DFT results

crystal  symmetry  system  functional  frequency below which heat is carried (50%) [cm-1]  frequency below which heat is carried (90%) [cm-1]
ScAgBaSe3  No. 63  temperature: 300 K  r2SCAN+rVV10  37  127
WTa  No. 227  temperature: 300 K  r²SCAN  114  161
strontium scandate  No. 63  temperature: 600 K  r²SCAN  90  278
PrSF  No. 129  temperature: 300 K  r²SCAN  68  163
GdFeO3-type TiSmO3  -  temperature: 300 K  r2SCAN+U  62  259
gallium orthotantalate  No. 12  temperature: 300 K  r²SCAN  54  184
MnRbP  No. 129  temperature: 600 K  r2SCAN+rVV10  48  122
Co5AgS8  No. 216  temperature: 300 K  r²SCAN  40  151